At the r2SCAN level, Pd6RuTa2 (C2/m, #12) shows a reflectance trough wavelength of 410 nm and a reflectance at the dip of 56 %.
According to r2SCAN, Mg2MnNi2 (Immm, #71) has a reflectance trough wavelength of 460 nm and a reflectance at the dip of 50 %.
At the r2SCAN level, Ni2SnBi (Pmmn) shows a reflectance trough wavelength of 520 nm and a reflectance at the dip of 51 %.
According to r2SCAN, O3Ru (P6_322, #182) has a reflectance trough wavelength of 560 nm and a reflectance at the dip of 47 %.
At the r2SCAN level, BaGa2MgPd (Imm2, #44) shows a reflectance trough wavelength of 690 nm and a reflectance at the dip of 58 %.
At the r2SCAN level, BaGaMgZn (R3m, #160) shows a reflectance trough wavelength of 540 nm and a reflectance at the dip of 49 %.
According to r2SCAN, SrNi2Ir3 (P6/mmm) has a reflectance trough wavelength of 650 nm and a reflectance at the dip of 65 %.
According to r2SCAN, ordered Hf0.75Zr0.25 (Imm2, #44) has a reflectance trough wavelength of 660 nm and a reflectance at the dip of 55 %.
At the r²SCAN+rVV10 level, AgGaSe2 (Pmn2_1, #31) shows a reflectance trough wavelength of 440 nm and a reflectance at the dip of 25 %.
According to r2SCAN, Ag4Ba3In4 (C2/m, #12) has a reflectance trough wavelength of 430 nm and a reflectance at the dip of 37 %.
At the r2SCAN level, NbS2Sn (P6_3/mmc, #194) shows a reflectance trough wavelength of 540 nm and a reflectance at the dip of 37 %.
According to r2SCAN, La2YMg5 (I4/mmm) has a reflectance trough wavelength of 740 nm and a reflectance at the dip of 59 %.
According to r2SCAN, Ba2Ga3Sn (Fmmm, #69) has a reflectance trough wavelength of 520 nm and a reflectance at the dip of 37 %.
According to r²SCAN+rVV10, AuGeTe3 (C2/m) has a reflectance trough wavelength of 400 nm and a reflectance at the dip of 35 %.
At the r2SCAN level, Cu8Sc (I4/mmm, #139) shows a reflectance trough wavelength of 500 nm and a reflectance at the dip of 45 %.
At the r²SCAN+rVV10 level, BaLa3Se4 (P6_3/mmc, #194) shows a reflectance trough wavelength of 420 nm and a reflectance at the dip of 9 %.
According to r2SCAN, GaNiRhTi (I-4m2, #119) has a reflectance trough wavelength of 440 nm and a reflectance at the dip of 49 %.
According to r2SCAN, CuNi3Se6 (R3, #146) has a reflectance trough wavelength of 700 nm and a reflectance at the dip of 61 %.
According to r2SCAN, RuY2Zn4 (P4/nmm, #129) has a reflectance trough wavelength of 530 nm and a reflectance at the dip of 51 %.
At the r2SCAN level, As4Pd3RhSr2 (P-4m2, #115) shows a reflectance trough wavelength of 400 nm and a reflectance at the dip of 27 %.
According to r2SCAN, Al9Ca3Ga2 (Immm, #71) has a reflectance trough wavelength of 660 nm and a reflectance at the dip of 63 %.
At the r2SCAN level, Al2SrZn2 (I4/mmm, #139) shows a reflectance trough wavelength of 710 nm and a reflectance at the dip of 50 %.
According to r2SCAN, CrRh2 (I4/mmm, #139) has a reflectance trough wavelength of 460 nm and a reflectance at the dip of 65 %.
According to r2SCAN, Sc4GaAlO (Cmcm) has a reflectance trough wavelength of 520 nm and a reflectance at the dip of 44 %.
According to r2SCAN, Ga5RuZr (P4/mmm, #123) has a reflectance trough wavelength of 520 nm and a reflectance at the dip of 44 %.
According to r²SCAN+rVV10, BaNbS4 (C2/c, #15) has a reflectance trough wavelength of 550 nm and a reflectance at the dip of 23 %.
At the r2SCAN level, AuGe2LaPd (P4/nmm, #129) shows a reflectance trough wavelength of 610 nm and a reflectance at the dip of 47 %.
At the r2SCAN level, La3Zn4Sn4 (Immm) shows a reflectance trough wavelength of 600 nm and a reflectance at the dip of 49 %.
According to r2SCAN, CaPdPb (Pnma) has a reflectance trough wavelength of 600 nm and a reflectance at the dip of 44 %.
At the r2SCAN level, GaSr (Cmcm, #63) shows a reflectance trough wavelength of 410 nm and a reflectance at the dip of 34 %.
At the r2SCAN level, CuNi2Zn9 (P-1, #2) shows a reflectance trough wavelength of 660 nm and a reflectance at the dip of 54 %.
At the r2SCAN level, Nb3O6Sn (P6_3/mcm, #193) shows a reflectance trough wavelength of 410 nm and a reflectance at the dip of 28 %.